Formula & Symmetry & Functional & Remark & Excess enthalpy over a mechanical mixture of P$\bar{3}$m1 AuCuSn$_2$ and P$\bar{3}$m1 AuCuIn$_2$ [meV/atom] \\
\hline
Au$_2$Cu$_2$In$_3$Sn & P3m1 & PBEsol & doubtful: the cell and its end members may not have kept one structure & -3.300 \\